DD-RSH-CAM gives C$_5$FeSe$_5$ (space group C2/c, No. 15) (+2% biaxial strain parallel to (100)) a calculated smallest direct gap of 2.875 eV.
DD-RSH-CAM gives Pb$_2$ZnGe$_2$O$_7$ (space group P-42$_1$m, No. 113) a calculated smallest direct gap of 4.608 eV and a median energy of the optical transitions of 9.907 eV.